Calculated properties

## Ru(Me-amd)2(CO)2 adsorbed on Ru(0001), Me-amd: N,N'-dimethylacetamidinate
rev-vdW-DF2 results
shortest H–Ru bond length between adsorbate and surface: 1.98 Å